clean molybdenum (110) surface, reaction Mo(NMe2)4 → C8H23MoN4* + H* (by C-H scission; Mo(NMe2)4 = tetrakis(dimethylamido)molybdenum), in-plane cell area 1.12 nm²
functional: RPBE//r2SCAN+rVV10
remark: r2SCAN+rVV10 missed its lab check on barriers; other bonds change too; the adsorbed molecule has a nearly broken bond
activation barrier (from the adsorbed state): 0.41 eV

amorphous InGaZnO_x (In/Ga/Zn molar ratio 1/1/2), O atom (neighbours Ga at 1.80 Å (which has 4 O), Zn at 1.87 Å (4 O), In at 2.14 Å (6 O)), pristine, quenched model 4
functional: r2SCAN
remark: not checked against measurements; a learned potential made the glass
initial-state O 1s binding-energy shift (relative to its element's mean in the defect-free film): 0.10 eV

(0001)-oriented α-Al$_2$O$_3$ with a hydroxylated surface, 15.3 bridge-bonded OH per nm², reaction Ru(dmbd)(CO)3 → Ru(dmbd)(CO)2* + CO (neutral ligand's displacement; dmbd = 2,3-dimethylbutadiene), in-plane supercell area 1.37 nm²
functional: r2SCAN+rVV10
zero-point correction to the activation barrier (from the adsorbed state): -0.06 eV
zero-point correction to the transition-state energy (relative to the separated reactants): -0.06 eV
zero-point correction to the adsorption energy before reaction: 0.00 eV
zero-point correction to the reaction energy (from the separated reactants to the separated products): -0.09 eV

bare W(110) versus amorphous Si3N4 with 4.3 NH2 and 4.3 NH per nm², initial uptake of triethylaluminium after the inhibitor aniline (100 Pa; a layer with a one-molecule gap in each cell wherever it stays), precursor at 10 Pa
functional: transition-state theory on rev-vdW-DF2//r2SCAN+rVV10 (no better than guessing on published processes)
remark: this method missed its lab check on sticking probabilities; first steps on ideal surfaces, not a film's selectivity; one patch of a glass that a learned potential made; the slab has a lower form; this approach missed its lab check on selectivity; uptake on W(110) may be too high
log10 of the uptake rate on W(110) over that on Si3N4 (150 °C): 0.1
log10 of the uptake rate on W(110) over that on Si3N4 (250 °C): 0.9
log10 of the uptake rate on W(110) over that on Si3N4 (350 °C): 1.8

CHNH$_2$ adsorbed on Si-terminated IrSi(011) (axes b < a < c)
functional: RPBE//rev-vdW-DF2
remark: the same calculation in rev-vdW-DF2 missed its lab check
formation energy (against CH4(g), NH3(g) and H2(g)): 1.66 eV

the gas-phase reaction PtCl2(cod) → PtCl(cod) + Cl, cod: 1,5-cyclooctadiene
functional: a collision-limit estimate on r2SCAN-D4//PBE0-D3(BJ)
remark: not checked against measurements
log10 of an upper bound on the high-pressure rate constant in s⁻¹ (200 °C): -22.0
log10 of an upper bound on the high-pressure rate constant in s⁻¹ (300 °C): -15.0
log10 of an upper bound on the high-pressure rate constant in s⁻¹ (400 °C): -10.2

twin boundary on the (21-34) plane of WC-type MoP
functional: LAK + Landauer transport
remark: the same calculation in r2SCAN missed its lab check on pure metals' clean boundaries
specific resistance: 1.95 fΩ m²
mean electron reflection probability: 57.6 %
Landauer conductance per area: 0.2961 ×10¹⁵ S/m²

gaseous Hf(MeCp)Me(OMe)⁻, anion of: methoxo(methyl)(methylcyclopentadienyl)hafnium
functional: ωB97M-V//ωB97X-D3(BJ)
remark: more diffuse functions might bind the anion more
ground-state spin multiplicity: 1